Calculated properties

[TASK] V_O with added N near the a-Hf0.5Zr0.5O2/a-SiO2 interface, depth in a-Hf0.5Zr0.5O2 = 1.2 Å, relative to interface 1 (remark: one site in one model; the passivant doesn't stay bonded at the defect; the defect moves or rebonds away from this site; includes a wider rearrangement of the stack; an unsure charge correction; the same calculation in HSE06 missed its lab check): +5/+4 trap level above the valence band edge of amorphous Hf0.5Zr0.5O2 = 0.90 eV
[optB88-vdW on rev-vdW-DF2 geometries] unmodified TiN (100) surface, ordered monolayer of the carboxylic acid C7H5F9O2 (R-COOH → RCOO* + ½ H2, R = 1H,1H,2H,2H-perfluorohexyl), molecules packed at 3.74 per nm², 2 to a cell (remark: not checked against measurements; noisy by about 0.05 eV): substrate work function before coating = 3.20 eV
[RPBE on rescaled r2SCAN geometries] Ta2N [P-3m1], freestanding 1.24 nm (10-10) film, 14-layer slab, Ta-terminated on both sides, outermost Ta–Ta interlayer spacing 0.89 Å before relaxation (remark: functionals differ widely on its moments): maximum atomic magnetic moment = 0.00 μ_B
[r2SCAN molecular dynamics] (2×1)-reconstructed germanium (100) surface with one chlorine atom bonded to each dimer atom, one impact of a neutral 25 eV Ar atom, normal incidence, impact parameter 0.90 Å to Cl (2.0 Å above the top) and 0.65 Å to Ge (at the top), slab at 0 K (remark: not checked against measurements; one trajectory, not a mean): number of unrestored bonds in the slab between the remaining atoms, after relaxing = 2, count of newly formed bonds among the remaining slab atoms after relaxation = 2
[HSE06 ΔSCF on r2SCAN+rVV10 geometries] hydroxylated β-Ga2O3(010) surface with 5.8 terminal and 5.8 bridging OH groups per nm², Ga atom (in C2H6GaO3; bonded to O and C, and to 2 O of the surface) of the adsorbed product of the step O-GaMe2* + O3 → O-GaMe(OOOMe)* (earlier: GaMe3 binds at O-H and loses Me as CH4), θ = 0.73 nm⁻² (remark: its lab check passed, but had no case like this; its calibration, in a metal, may not carry over; the product may have lower forms): Ga 2p3/2 binding energy (referenced to the vacuum level of the adsorbate-free surface, calibrated to one measured line) = 1123.10 eV
[CCSD(T)//ωB97X-D3(BJ)] gas-phase conversion of Ru(OH)F4 to Ru(OH)2F3 via protonolysis by H2O with release of HF (remark: the same calculation in ωB97M-V missed its lab check on transition metals' reaction enthalpies): molar reaction enthalpy Δ_rH at T = 298 K = -31.6 kJ/mol
[r2SCAN on PBEsol geometries] Ta [Im-3m], random substitution of tantalum by nickel, N_defects/N_sites = 12.0/100: DOS at E_F = 0.97 states/(eV atom)
[RPBE] Cl diffusion along the Σ13 (510)[001] symmetric tilt grain boundary in bcc Mo (remark: the same calculation in r2SCAN missed its lab check; may depend on the cell's width): Q ∥ [1-50] (incl. any defect formation) = 3.04 eV, minimum activation energy over directions, referenced to bulk diffusion = -1.73 eV, Q_gb,min − Q_bulk + E_seg = -4.00 eV
[DFT (r2SCAN)] (110) surface of tungsten, initially bare, with 10.6 chlorine atoms added per square nanometer, recoil ejection of WCl from the surface, recoil group: whole WCl, direction: outward normal, W-W bonds to surface: 10, depth of group's W below highest atom: 2.38 Å, cell: 0.85 nm², temperature: 0 K: average W-W bond length to the surface before the kick = 2.90 Å, initial W-Cl bond length within the group = 2.38 Å, total Bader charge of the group before recoil = -0.21 e, pre-kick Bader charge of the kicked W = 0.35 e, average net atomic charge (Bader) per W atom bonded to it before the recoil is applied = 0.22 e
[r2SCAN ΔSCF on r2SCAN+rVV10 geometries] fluorinated monoclinic HfO2(-111), with 18.3 F per nm², C atom (bonded to 3 H and Si; one of 3 alike) of intact adsorbed SiMe3(OMe), coverage 0.76 per nm² (remark: its lab check passed, but had no case like this; the surface is metastable, as it has a lower form; a bond of the surface opens): C 1s binding energy (referenced to the vacuum level of the adsorbate-free surface, calibrated to one measured line) = 290.85 eV
[hybrid DFT (HSE06)] wurtzite AlN [P6_3mc], (S_N + B_Al) complex, charge 0, spin 1/2, about Cs symmetry, nucleus: Al with 4 N at 1.90 to 1.97 Å, 3.24 Å from the atom with the most spin (remark: this charge is never the stable one; the isotropic part lacks core polarization): isotropic hyperfine parameter a for ²⁷Al = 93.8 MHz, b(²⁷Al) = (A_∥ − A_iso)/2 = 3.28 MHz
[DFT (PBEsol)] a 4-atom Sb cluster on α-cristobalite SiO2(101) with 2.4 OSiMe3 and 2.4 OH per nm², lowest form found, unreacted with the surface (remark: the same calculation in r2SCAN+rVV10 missed its lab check; may include a change of the surface itself): cohesive energy per atom of the adsorbed cluster, including its bonding to the surface, vs. free atoms (positive = bound) = 2.65 eV
[DFT (r2SCAN)] a-GaZnO (Ga:Zn = 5:1), Ga atom (bonded to 5 O; to 6 O without the defect; 3.68 Å from the defect) at an O vacancy (charge 0; the missing O was bonded to 3 Ga; nearest metals Ga at 1.5 Å, Ga at 1.5 Å, Ga at 2.4 Å, Ga at 2.9 Å and Ga at 3.3 Å) (remark: not checked against measurements; a learned potential made the glass; with the core hole its sign may differ): initial-state Ga 1s core-level binding energy shift relative to the Ga average in the defect-free film = -0.48 eV, Ga 1s binding energy shift without final-state effects, relative to the same atom in the absence of the defect = 0.11 eV
[r2SCAN ΔSCF on HSE06 geometries] SiO2 on Si3N4, Si atom (bonded to 4 N at 1.64 to 1.84 Å; 1.6 Å from the defect's centre; 3.9 Å into the amorphous Si3N4 from the interface) at an N dangling bond (backed by two Si) (charge -1; 4.4 Å into the amorphous Si3N4 from the interface) in a stack (remark: atoms' shifts narrowly missed their lab check; one small model of the interface; the frozen core made Si's shifts 12% too large in test molecules): Si 2p chemical shift relative to the same atom in the absence of the defect = -1.37 eV
[harmonic transition-state theory on r2SCAN+rVV10//rev-vdW-DF2] Co(CO)3(NO)(ads) → Co(CO)2(NO)(ads) + CO(ads) on CoSi2(111) (Si termination, Co precoverage 5.4 nm⁻²), lateral cell area: 1.12 nm² (remark: the same calculation in rev-vdW-DF2 missed its lab check on clean surfaces' barriers; may include the slab's own magnetism; no saddle was found on the path; may be too fast, as any rise to the separated fragments isn't counted): reactive sticking coefficient at 300 °C (log10) = 0.0
[ωB97M-V/SMD//B3LYP-D4] the aqueous cleavage of the Si-O bond of SiF3-OSn(OH)3 (a cluster model of a silicate of Sn) by acid hydrolysis with H3O⁺, 3 further explicit waters, etchant at 1 mol/L, associative path (remark: this method missed its lab check; includes the metal's uptake of water; the metal may hold too few waters; forms with a further bridge, which can be much lower, were left out): ΔE_el(separated reactants → reactant complex) = -124.3 kJ/mol, electronic energy of the first saddle point (Si–O bond making with H transfer) relative to the separated-reactant asymptote = -90.8 kJ/mol, electronic energy change from the separated reactants to the first intermediate (adduct) = -116.5 kJ/mol, INT2 (adduct) electronic energy relative to infinitely separated reactants = -112.4 kJ/mol, ΔE_el of the Si–O bond-breaking transition state TS3 vs. separated reactants = -92.5 kJ/mol, product complex (PC) electronic energy relative to infinitely separated reactants = -113.4 kJ/mol